0.25 ML O(hcp)/Ru(0001)-(2×2), Cl atom (bonded to Al, and to Ru of the surface; one of 2 alike) of intact adsorbed AlMeCl2, at a coverage of 0.99/nm² by r²SCAN ΔSCF on r²SCAN+rVV10 geometries (remark: its lab check passed, but had no case like this) => core-level Cl 2p3/2 binding energy (from the Fermi level, calibrated to one measured line) 198.83 eV
bare β-Si3N4(0001), Cl atom (bonded to Si, and to Si of the surface; Cl-Si 2.34 Å, Cl-surface Si 2.24 Å) of intact adsorbed SiHCl3, coverage 0.67 per nm² by PBEsol ΔSCF on r²SCAN+rVV10 geometries (remark: its lab check passed, but had no case like this; the surface is metastable, as it has a lower form; at best metastable, as a reacted form is lower) => core-level Cl 2p3/2 binding energy (from the vacuum level of the adsorbate-free surface, calibrated to one measured line) 205.96 eV
W(110) with half a monolayer of O adsorbed at three-fold hollows in a (2×1) pattern, Cl atom (bonded to 3 W of the surface) of the adsorbed product of the step MoO2Cl2 → MoO2Cl* + Cl*, at a coverage of 0.88/nm² by r²SCAN ΔSCF on r²SCAN+rVV10 geometries (remark: its lab check passed, but had no case like this; the product may have lower forms) => core-level Cl 2p3/2 binding energy (from the Fermi level, calibrated to one measured line) 199.17 eV
uncovered (111) face of CoSi2 with a terminal silicon–cobalt–silicon trilayer, Cl atom (bonded to W; Cl-W 2.36 Å) of intact adsorbed WCl5, at a coverage of 0.91/nm² by PBEsol ΔSCF on r²SCAN+rVV10 geometries (remark: its lab check passed, but had no case like this; may be in another magnetic state; at best metastable, as a reacted form is lower; a charge-transfer final state, so the main line may lie higher) => core-level Cl 2p3/2 binding energy (from the Fermi level, calibrated to one measured line) 197.44 eV
clean Ta(110), Cl atom (bonded to 3 Ta of the surface) of the adsorbed product of the step AlCl3 → AlCl2* + Cl*, at a coverage of 0.81/nm² by RPBE ΔSCF on r²SCAN+rVV10 geometries (remark: its lab check passed, but had no case like this; the product may have lower forms) => core-level Cl 2p3/2 binding energy (from the Fermi level, calibrated to one measured line) 199.75 eV
hydroxylated hexagonal La2O3(0001) (10.0 OH/nm²), Cl atom (in ClF, which has no bond to the surface; bonded to F; accepting an H bond from O) of reacted ClF3 (split into ClF2 (on La) and F (on La)), at a coverage of 0.83/nm² by r²SCAN ΔSCF on r²SCAN+rVV10 geometries (remark: its lab check passed, but had no case like this; one of several forms of this termination; the surface is metastable, as it has a lower form; other products may be lower; a little less sure, as it converged slowly) => core-level Cl 2p3/2 binding energy (from the vacuum level of the adsorbate-free surface, calibrated to one measured line) 204.83 eV
clean (110)-oriented InP surface, Cl atom (bonded to In of the surface) of reacted SiH2Cl2 (split into ClH2Si (on P) and Cl (on In)), at a coverage of 0.68/nm² by HSE06 ΔSCF on r²SCAN+rVV10 geometries (remark: its lab check passed, but had no case like this; other products may be lower) => core-level Cl 2p3/2 binding energy (from the vacuum level of the adsorbate-free surface, calibrated to one measured line) 202.52 eV
clean Pd(111), Cl atom (in Cl3Si; bonded to Si; one of 2 alike) of reacted Si2Cl6 (split into Cl3Si (on Pd), 2 × Cl (on Pd) and ClSi (on Pd)), at a coverage of 0.95/nm² by PBEsol ΔSCF on r²SCAN+rVV10 geometries (remark: its lab check passed, but had no case like this; other products may be lower) => core-level Cl 2p3/2 binding energy (from the Fermi level, calibrated to one measured line) 198.29 eV
bare monoclinic ZrO2(-111), Cl atom (in Cl3Si; bonded to Si) of the adsorbed product of the step SiCl3* → SiCl2* + Cl* (earlier: Si2Cl6 dissociates at its bond to SiCl3; SiCl3 = trichlorosilyl), coverage 0.75 per nm² by HSE06 ΔSCF on r²SCAN+rVV10 geometries (remark: its lab check passed, but had no case like this; the product may have lower forms) => core-level Cl 2p3/2 binding energy (from the vacuum level of the adsorbate-free surface, calibrated to one measured line) 203.81 eV
hydroxylated (-111) surface of monoclinic HfO2 with 2.3 terminal and 2.3 bridging OH groups per nm², Cl atom (bonded to Sn, and to Hf of the surface; Cl-Sn 2.57 Å, Cl-surface Hf 2.64 Å) of intact adsorbed SnCl4, at a coverage of 0.76/nm² by r²SCAN ΔSCF on r²SCAN+rVV10 geometries (remark: its lab check passed, but had no case like this; a bond of the surface opens) => core-level Cl 2p3/2 binding energy (from the vacuum level of the adsorbate-free surface, calibrated to one measured line) 204.03 eV
clean (010) surface of β-Ga2O3, Cl atom (bonded to Hf; Cl-Hf 2.31 Å) of intact adsorbed HfCl4, at a coverage of 0.73/nm² by PBEsol ΔSCF on r²SCAN+rVV10 geometries (remark: its lab check passed, but had no case like this; the surface is metastable, as it has a lower form; at best metastable, as a reacted form is lower; a bond of the surface opens) => core-level Cl 2p3/2 binding energy (from the vacuum level of the adsorbate-free surface, calibrated to one measured line) 204.57 eV
hydroxylated (111)-oriented slab of bixbyite In2O3 with 3.4 bridged OH groups per nm², Cl atom (in Cl5Si2; bonded to Si; one of 4 alike) of the adsorbed product of the step O-H* + Si2Cl6 → O-Si(SiCl3)Cl2* + HCl (SiCl3 = trichlorosilyl), at a coverage of 0.56/nm² by HSE06 ΔSCF on r²SCAN+rVV10 geometries (remark: its lab check passed, but had no case like this; the product may have lower forms) => core-level Cl 2p3/2 binding energy (from the vacuum level of the adsorbate-free surface, calibrated to one measured line) 204.06 eV
clean Ir(111), Cl atom (bonded to Si) of intact adsorbed SiCl2, at a coverage of 0.98/nm² by RPBE ΔSCF on r²SCAN+rVV10 geometries (remark: its lab check passed, but had no case like this; at best metastable, as a reacted form is lower) => core-level Cl 2p3/2 binding energy (from the Fermi level, calibrated to one measured line) 198.91 eV
clean (100)-oriented TiN surface, Cl atom (bonded to Mo) of intact adsorbed MoOCl4, at a coverage of 0.86/nm² by r²SCAN ΔSCF on r²SCAN+rVV10 geometries (remark: its lab check passed, but had no case like this; partly dissociated, with a bond stretched by over 18%; may be in another magnetic state; a charge-transfer final state, so the main line may lie higher; may include a change of magnetic state) => core-level Cl 2p3/2 binding energy (from the Fermi level, calibrated to one measured line) 196.83 eV
pristine p(2×2)-reconstructed Si(100) with buckled dimers, Cl atom (in Cl3Si; bonded to Si; one of 3 alike) of the adsorbed product of the step SiCl3* → SiCl2* + Cl* (earlier: Si2Cl6 dissociates at its bond to SiCl3; SiCl3 = trichlorosilyl), at a coverage of 0.85/nm² by HSE06 ΔSCF on r²SCAN+rVV10 geometries (remark: its lab check passed, but had no case like this; the product may have lower forms) => core-level Cl 2p3/2 binding energy (from the vacuum level of the adsorbate-free surface, calibrated to one measured line) 204.66 eV
α-cristobalite SiO2 (101) with silanol number αOH = 4.9 nm⁻² (single silanols), Cl atom (in Cl2Sb; bonded to Sb; one of 2 alike) of the adsorbed product of the step O-H* + SbCl3 → O-SbCl2* + HCl, at a coverage of 0.61/nm² by PBEsol ΔSCF on r²SCAN+rVV10 geometries (remark: its lab check passed, but had no case like this; the product may have lower forms; less sure, as electrons probably drifted into a level that the hole pulls down) => core-level Cl 2p3/2 binding energy (from the vacuum level of the adsorbate-free surface, calibrated to one measured line) 204.60 eV
clean α-Al2O3(0001), Cl atom (bonded to Al of the surface) of reacted WCl6 (split into Cl5OW (with O from the slab, on Al) and Cl (on Al)), at a coverage of 0.73/nm² by HSE06 ΔSCF on r²SCAN+rVV10 geometries (remark: its lab check passed, but had no case like this; other products may be lower) => core-level Cl 2p3/2 binding energy (from the vacuum level of the adsorbate-free surface, calibrated to one measured line) 203.87 eV
pristine p(2×2)-reconstructed Ge(100) with buckled dimers, Cl atom (bonded to Al; one of 2 alike) of intact adsorbed AlCl3, at a coverage of 0.78/nm² by HSE06 ΔSCF on r²SCAN+rVV10 geometries (remark: its lab check passed, but had no case like this) => core-level Cl 2p3/2 binding energy (from the vacuum level of the adsorbate-free surface, calibrated to one measured line) 203.55 eV
non-passivated (11-20) surface of 4H-SiC, Cl atom (in C2H6ClSi; bonded to Si, and to Si of the surface) of reacted SiMe3Cl (split into C2H6ClSi (on C and Si) and CH3 (on Si)), at a coverage of 0.93/nm² by HSE06 ΔSCF on r²SCAN+rVV10 geometries (remark: its lab check passed, but had no case like this; other products may be lower) => core-level Cl 2p3/2 binding energy (from the vacuum level of the adsorbate-free surface, calibrated to one measured line) 205.83 eV
AlN(10-10) with one NH2 on each surface Al atom and one H on each surface N atom, Cl atom (bonded to Si; one of 2 alike) of intact adsorbed SiCl4, at a coverage of 1.08/nm² by r²SCAN ΔSCF on r²SCAN+rVV10 geometries (remark: its lab check passed, but had no case like this) => core-level Cl 2p3/2 binding energy (from the vacuum level of the adsorbate-free surface, calibrated to one measured line) 202.12 eV
clean Co(0001), Cl atom (bonded to Ta) of intact adsorbed TaCl5, at a coverage of 1.19/nm² by RPBE ΔSCF on r²SCAN+rVV10 geometries (remark: its lab check passed, but had no case like this; a charge-transfer final state, so the main line may lie higher) => core-level Cl 2p3/2 binding energy (from the Fermi level, calibrated to one measured line) 197.81 eV